Simulation summary

* La3 Mg1 Y2(101) slab (P4/mmm), 10.6 Å film: BLYP DOS near EF (about ±0.2 eV) 1.452 states/eV per atom
* Ca2 La1 Zn3 (P4/mmm): BEEF-vdW DOS near EF (about ±0.2 eV) 0.821 states/eV per atom
* Hf2 N1 Ti1(010) slab (Immm), 6.1 Å film: MS0 DOS near EF (about ±0.2 eV) 0.695 states/eV per atom
* dimagnesium silicide(10-10) slab (P-62m), 6.1 Å film: rev-vdW-DF2 (remark: doubtful) DOS near EF (about ±0.2 eV) 0.621 states/eV per atom
* Gd1 Ru1 Si1(100) slab (P4/nmm), 10.4 Å film: PBEsol DOS near EF (about ±0.2 eV) 0.897 states/eV per atom, spin polarisation near the Fermi level -7.55 %, highest spin moment of any atom 6.854 μ_B
* Co2 Hf3 Si4 (C2/m): WC DOS near EF (about ±0.2 eV) 0.582 states/eV per atom
* Au3In (Pmmn), (001) surface, 5.1 Å film: r²SCAN+SOC DOS near EF (about ±0.2 eV) 0.389 states/eV per atom
* Fe1 Pd1 Pt1 V1(100) slab (I-4m2), 5.6 Å film: PBEsol (remark: doubtful) DOS near EF (about ±0.2 eV) 1.251 states/eV per atom, spin polarisation near the Fermi level -49.33 %, highest spin moment of any atom 2.834 μ_B
* InGa4Bi (P6/mmm), (11-20) surface, 11.8 Å film: PBEsol (remark: doubtful) DOS near EF (about ±0.2 eV) 0.475 states/eV per atom
* Ca3 Ge2 In3 Rh1(10-10) slab (P-62m), 6.3 Å film: PBEsol DOS near EF (about ±0.2 eV) 0.832 states/eV per atom
* TiNiGeSi (Pmn21), (100) surface, 3.8 Å film: vdW-DF-cx DOS near EF (about ±0.2 eV) 0.625 states/eV per atom
* MgTiAu4 (Cmmm), (010) surface, 17.2 Å film: r2SCAN DOS near EF (about ±0.2 eV) 0.539 states/eV per atom
* C4 Mo1 W3 (P-6m2): r2SCAN DOS near EF (about ±0.2 eV) 0.152 states/eV per atom
* dizirconium silicide(100) slab (I4/mmm), 5.8 Å film: r2SCAN DOS near EF (about ±0.2 eV) 1.033 states/eV per atom
* Mg1 Ti1 Zr2(110) slab (P4/mmm), 4.3 Å film: r2SCAN (remark: doubtful) DOS near EF (about ±0.2 eV) 1.133 states/eV per atom
* Au1 Cr1 Pd3 (C2/c): HSEsol (remark: not the ground state) DOS near EF (about ±0.2 eV) 0.324 states/eV per atom, spin polarisation near the Fermi level 12.34 %, highest spin moment of any atom 3.697 μ_B
* Au1 Bi1 Mg2 Pd4(11-20) slab (R-3m), 9.1 Å film: PBEsol DOS near EF (about ±0.2 eV) 0.422 states/eV per atom
* Co1 Ni3 Pt2(010) slab (Cm), 5.3 Å film: HSE06 DOS near EF (about ±0.2 eV) 0.273 states/eV per atom, spin polarisation near the Fermi level -8.52 %, highest spin moment of any atom 2.463 μ_B
* PdIn2 (Fddd), (010) surface, 7.4 Å film: r²SCAN+SOC DOS near EF (about ±0.2 eV) 0.419 states/eV per atom
* B1 Ir6 Sc2 (Fm-3m): LDA DOS near EF (about ±0.2 eV) 0.454 states/eV per atom
* Co2 P2 Ti1 (P-3m1): PBEsol DOS near EF (about ±0.2 eV) 0.738 states/eV per atom, arithmetic mean of the Voigt and Reuss shear moduli 86.91 GPa, Hill Young's modulus EH 226.5 GPa, stiffness matrix element C11 306.3 GPa, stiffness matrix element C12 155.9 GPa, stiffness matrix element C13 131.5 GPa
* As2 Au1 Ba2 Cu1 (P-6m2): r2SCAN DOS near EF (about ±0.2 eV) 0.080 states/eV per atom
* Al6 Fe1 Ga2(10-10) slab (P-62m), 12.1 Å film: LDA DOS near EF (about ±0.2 eV) 0.412 states/eV per atom, spin polarisation near the Fermi level 3.10 %, highest spin moment of any atom 0.480 μ_B
* AuSnSb (P213), (001) surface, 6.6 Å film: TM (remark: doubtful: the cells may differ in a second way, such as a distortion that only some of them made, so their differences needn't come from the stated change) DOS near EF (about ±0.2 eV) 0.290 states/eV per atom
* Pd2 Ti1(001) slab (I4/mmm), 12.9 Å film: r²SCAN+SOC DOS near EF (about ±0.2 eV) 0.841 states/eV per atom
* ScHfRuCo (P4mm), (110) surface, 6.7 Å film: PBEsol DOS near EF (about ±0.2 eV) 0.974 states/eV per atom, highest spin moment of any atom 0.000 μ_B
* Mo1 Ta1 W2 (P4mm): r²SCAN+D3(BJ)-ATM DOS near EF (about ±0.2 eV) 0.386 states/eV per atom, average Fermi velocity 7.719 10⁵ m/s
* ZrAuIn (P-62m): HISS DOS near EF (about ±0.2 eV) 0.311 states/eV per atom
* As1 In5 Sb4(11-20) slab (R-3m), 8.4 Å film: HSE12s DOS near EF (about ±0.2 eV) 0.478 states/eV per atom
* Ga3 Pt1 Sr1 (Cmcm): GAM DOS near EF (about ±0.2 eV) 0.328 states/eV per atom
* Al2 Ru3 Ti1, (010) surface slab, about 13 Å thick ({110} on the underlying cubic axes), with Ag for the outermost Al: HSE06 DOS near EF (about ±0.2 eV) 0.494 states/eV per atom
* Fe4Co (P-3m1), (10-10) surface, 4.2 Å film: HSE06 DOS near EF (about ±0.2 eV) 0.361 states/eV per atom, spin polarisation near the Fermi level -32.87 %, highest spin moment of any atom 3.236 μ_B